Compound & Symmetry & Theory & Volume [Å³ per atom] \\
\hline
CoRh2Al3 & P-3m1 & PET-OMAD-S (machine-learned potential) & 12.5 \\